Computed values

When a neutral Ru(Ag) center (next to 8 Ag and 4 Ru) in Ag2RuV (P4/nmm, no. 129) (pure-element reservoirs, 32-atom supercell) is calculated with r²SCAN, the formation energy E_f is 1.2 eV.

We ran MACE-MPA-0 (machine-learned potential) on a neutral Va(Ag) center in Ag2Ga2STe3 (C2, no. 5) (pure-element reservoirs, 32-atom supercell) and found that its formation energy E_f is 0.4 eV.

We ran r2SCAN+SOC on a neutral Se(i) center in S3Se4Sn4Te (R3m, no. 160) (pure-element reservoirs, 24-atom supercell) (remark: doubtful: it includes the strain energy of another functional's geometry) and found that its formation energy E_f is 1.6 eV.

We ran PET-OMat-S (machine-learned potential) on a neutral Pd vacancy (site 2 of 2) in Pd3AgS4 (P42/m) (32-atom cell, from the pure elements) and found that its formation energy E_f is 2.1 eV.